Calculated properties

crystal; space group; method; volume [Å³ per atom]
hexagonal Al3La2Ge; P-6m2, hexagonal; r2SCAN meta-GGA; 24.7
triclinic PbZrSrO5; P-1, triclinic; r2SCAN meta-GGA; 15.4